Computed values

We ran DFT-PBEsol on Ag2CdSnTe4 (space group I-42m, #121) (remark: without LO-TO splitting) and found that its highest zone-center phonon frequency is 179 cm-1.

When Cd3ZnS3Te (space group P3m1, #156) is calculated with optB88-vdW, the formation energy is -0.67 eV/atom.

When RbAg3Te2 (space group P-3m1, #164) (under biaxial strain of +1.6% in the (0001) plane) is calculated with hybrid DFT (HSE06), the computed smallest direct gap is 2.807 eV.

We ran DFT (LDA) on K3SH (space group Pm-3m, #221) (remark: without LO-TO splitting) and found that its highest zone-center phonon frequency is 891 cm-1.

We ran DFT-PBEsol on NaCu2PSeS3 (space group Cm, #8) (remark: doubtful) and found that its hole mass (harmonic mean over directions) is 0.684 m_e.

When Al3PAsSb (space group Cm) (at 1 GPa) is calculated with DD-RSH-CAM, the computed smallest direct gap is 1.458 eV.

We ran MACE-MPA-0 (machine-learned potential) on Pd2Ag3 (space group C2/m, #12) and found that its volume is 16.8 Å³/atom.

When Mg3CuGa2Al3 (space group P-62m, #189) is calculated with SevenNet-0 (machine-learned potential), the volume is 18.1 Å³/atom.